Calculated properties

Q: What does r2SCAN give for the Σ51 (551)[1-10] symmetric tilt grain boundary in fcc Cu (pulled along its normal at 0 K with the lateral lattice held, 48-site bicrystal 2.5 Å across at its narrowest with boundaries 12 Å apart, 450 eV cutoff, strain counted from the clean bicrystal's length, tension positive)?
A: The σ_nn(ε = 18%) is 17.7 GPa, the σ_nn(ε = 21%) is 19.0 GPa and the σ_nn(ε = 21.75%) is 19.4 GPa.